When V_S in BaThS3 [No. 62] is calculated with the study of a defect in HSE06 (on r2SCAN's structures), the energy distance from the anion vacancy's deepest charge transition level to the closer band edge with the HSE06 hybrid functional is 1.07 eV and the EC − ED (HSE06) is 0.29 eV.